Calculated properties

We ran r2SCAN on a Zn atom (bonded to 3 O at 1.81 to 2.01 Å) in reduced-density amorphous InGaZnO4 (ρ = 4.75 g cm⁻³) (defect-free, quenched sample 8) (remark: such values missed their lab check; a learned potential made the glass; the sign means little, as η is near 1) and found that its ⁶⁷Zn NMR quadrupolar coupling parameter C_Q is -46.8 MHz and its EFG asymmetry parameter η is 0.92.